crystal	symmetry	functional	crystallographic density D$_{x}$ [g/cc]	average nearest-neighbour interatomic distance [angstrom]	cell length a [angstrom]	length of lattice vector b [angstrom]	lattice parameter c [angstrom]	average distance from the Ag site to its 4 nearest neighbors [angstrom]
intermetallic BaAg$_{2}$	Cmmm	r2SCAN meta-GGA	6.572	3.054	4.865	8.408	4.362	2.992